DFT results

Q: What does GGA-PBEsol give for NaP3O4Br2 in Amm2?
A: The direction-averaged hole mass m_h (harmonic mean) is 0.879 mₑ.

Q: What does HSE give for Ti3HfO in Pm-3m?
A: The formation enthalpy is -1.07 eV atom⁻¹.

Q: What does HSE give for Nb3Ag2 in P6_3/mmc?
A: The mean atomic volume is 20.4 Å^3/atom.

Task: estimate the HLE17 result for ordered Ba1.5Ca0.5GeO4 in P-3m1 (remark: doubtful).
Answer: direction-averaged hole mass m_h (harmonic mean) 3.892 mₑ